First-principles data

CsF·2H₂O in No. 26; r2SCAN+rVV10; electron effective mass along a 0.47 m_e; effective electron mass in the c direction 0.51 m_e; me* along b 0.54 m_e
YRhGe₂ in No. 166; DFT-r2SCAN; calculated VBM–CBM gap 0.00 eV